Computed values

* WOs₂Ga (space group P4/mmm, tetragonal): HSE06 mean density of states in a window of roughly ±0.2 eV centred on E_F 0.380 states/eV per atom, Fermi velocity averaged over the Fermi surface 7.578 10⁵ m/s
* RbTlCu₂F₆ (space group I422, tetragonal), at 4 GPa: MS0 mean density of states in a window of roughly ±0.2 eV centred on E_F 0.317 states/eV per atom
* Pd₅SnAs₂ (space group Immm, orthorhombic), fixed Ni₅SnAs₂ cell: r²SCAN+rVV10 mean density of states in a window of roughly ±0.2 eV centred on E_F 0.354 states/eV per atom
* cubic Laves phase ZrMo₂: r²SCAN+rVV10 mean density of states in a window of roughly ±0.2 eV centred on E_F 0.515 states/eV per atom
* ordered Nb₂W₂.₅Mo₀.₅ (space group P4/mmm, tetragonal), uniaxially strained by -2.4% along [100], zero transverse strain: r2SCAN mean density of states in a window of roughly ±0.2 eV centred on E_F 0.484 states/eV per atom, strain energy 14.30 meV/atom, σ (uniaxial, tension positive) -11.43 GPa
* Ti₂CuAl₄ (space group R-3m, rhombohedral): PBEsol mean density of states in a window of roughly ±0.2 eV centred on E_F 0.690 states/eV per atom
* Ti₄InN₂S (space group P-6m2, hexagonal): r2SCAN mean density of states in a window of roughly ±0.2 eV centred on E_F 0.533 states/eV per atom
* LiTiZr2O6 (space group I4/m): PBEsol mean density of states in a window of roughly ±0.2 eV centred on E_F 0.293 states/eV per atom
* InBi (space group P4/nmm, tetragonal), uniaxially strained by +2% along [110], zero transverse strain: LDA (remark: doubtful: the k-mesh, or the interpolation on it, may be too coarse) mean density of states in a window of roughly ±0.2 eV centred on E_F 0.277 states/eV per atom, Fermi velocity averaged over the Fermi surface 5.658 10⁵ m/s
* Ag₂Pt₂Ga (space group Immm, orthorhombic): r2SCAN mean density of states in a window of roughly ±0.2 eV centred on E_F 0.223 states/eV per atom
* MoWCo₄Ni₂ (space group Cmmm, orthorhombic), (010) in-plane biaxial strain of -1.2%: HSE12+SOC mean density of states in a window of roughly ±0.2 eV centred on E_F 0.374 states/eV per atom
* Sr₂Au₄AgSn₃ (space group P-4m2, tetragonal), ε_biax = +2% in the (001) plane, all other strains zero: r2SCAN mean density of states in a window of roughly ±0.2 eV centred on E_F 0.344 states/eV per atom, strain energy 8.541 meV/atom, average in-plane stress (tensile positive) 2.625 GPa
* WMo₂Te₆ (space group C2/m, monoclinic), (001) in-plane biaxial strain of -1.2%: HSE06 (remark: doubtful: the average over energy may be far from the value at the Fermi level itself, and can even change the other way) mean density of states in a window of roughly ±0.2 eV centred on E_F 0.369 states/eV per atom
* Ni₂In₃ (space group P-3m1, trigonal): MS1 mean density of states in a window of roughly ±0.2 eV centred on E_F 0.315 states/eV per atom
* PbSiC₂ (space group R3m, rhombohedral): OFR2 mean density of states in a window of roughly ±0.2 eV centred on E_F 0.247 states/eV per atom
* TbCuAs₂ (space group P4/nmm, tetragonal), (001) in-plane biaxial strain of +0.75%: PBEsol mean density of states in a window of roughly ±0.2 eV centred on E_F 1.947 states/eV per atom, degree of spin polarisation around E_F -84.69 %, max. atomic spin moment m_s 5.918 Bohr magnetons, strain energy 1.172 meV/atom, average in-plane stress (tensile positive) 1.317 GPa